Calculated properties

* Li3Ti3Ta2Co5Ge5 [R3m]: DFT (r2SCAN) mean atomic volume 13 Å^3/atom
* rhombohedral IrAlSi6 [R-3, #148], (02-21) slab: DFT (r2SCAN) (remark: may be polar) surface energy γ 1.3 J/m^2